Simulation summary

Within r²SCAN, a neutral Sc-on-Y antisite in Y2Sc2BBr5 (C2/m) (30-atom cell, from the pure elements) is found to have a defect formation energy of 0.24 eV.
Within TPSS, a neutral Al vacancy defect (VAl) in Ti₃Cu₂Al (P4/mmm) (24-atom simulation cell, with respect to the elemental phases) (remark: doubtful: it includes the strain energy of another functional's geometry) is found to have a defect formation energy of 3.50 eV.
A neutral Hg vacancy in HgZnSTe (I212121) (32-atom cell) was studied in GGA-PBEsol, where its theoretical largest gap near EF equals 0.582 eV and its theoretical occupied-unoccupied gap equals 0.582 eV.
Within HSE06+D3(BJ), a neutral S-on-Pt antisite (site 2 of 2) in HfSnPt2S8 (P1) (24-atom cell, from the pure elements) (remark: doubtful: it includes the strain energy of another functional's geometry) is found to have a defect formation energy of 3.11 eV.
The (112̄0) surface plane of FrZnAs (P6̄m2) (6.4 Å thick film) was studied in r2SCAN+SOC (remark: doubtful: it includes the strain energy of another functional's geometry), where its surface formation energy equals 0.32 J m-2.
Within r²SCAN, a neutral Au self-interstitial (Auᵢ) in MgAu₆In (P6̄m2) (24 atoms per supercell) is found to have a near-Fermi-level density of states (DOS, window half-width ≈ 0.4 eV) of 0.278 states/eV per atom.
Al substituting for Co (Al_Co) in L12 VCo₃ (1 out of 24) was studied in r²SCAN, where its energy of substitution equals -0.66 eV.
Bi substituting for Mg (BiMg) in wurtzite-derived MgGeN₂ (12.5% Bi doping) was studied in r²SCAN, where its total spin magnetic moment of the cell equals 1 μ_B and its maximum spin magnetic moment on a single atom equals 0.190 μ_B.
Within HSE, Sc₃CoAl₃Sn₂ (P6̄2m) is found to have a near-Fermi-level density of states (DOS, window half-width ≈ 0.2 eV) of 0.235 states/eV per atom.
Within GGA-PBEsol, the (100) surface plane of ordered Hg₀.₇₅Zn₀.₂₅Te (I4̄2m) (12.8 Å thick film) is found to have an electron affinity of 4.16 eV.
Ga substituting for Si (GaSi) (6-fold site) in SrAu₃Si₂ (P1̄) (1 out of 8) was studied in HISS, where its near-Fermi-level density of states (DOS, window half-width ≈ 0.4 eV) equals 0.291 states/eV per atom.
Y₂PdAg (Fm3̄m) was studied in r²SCAN, where its near-Fermi-level density of states (DOS, window half-width ≈ 0.4 eV) equals 0.643 states/eV per atom.
Within GGA-PBEsol, Ag₁₂In₂Sn (I4/m) is found to have a near-Fermi-level density of states (DOS, window half-width ≈ 0.4 eV) of 0.265 states/eV per atom and an E_mix (ref. Ag₄In and Ag₄Sn, both I4/m) of -1.167 meV/atom.
Within MACE-MPA-0 (machine-learned potential), Au substituting for Si (AuSi) in pyrite-type SiN₂ (1 out of 8) is found to have an energy of substitution of 4.98 eV.
FeCoPd₂AsP (I2₁2₁2₁) was studied in AM05 (remark: doubtful: it includes the strain energy of another functional's geometry), where its ΔEf equals -0.50 eV atom⁻¹.
A neutral Se-on-S antisite (SeS) in Y₂SSe₂ (Immm) (35-atom simulation cell, with respect to the elemental phases) was studied in PET-MAD-S 1.6 (machine-learned potential), where its defect formation energy equals 0.39 eV.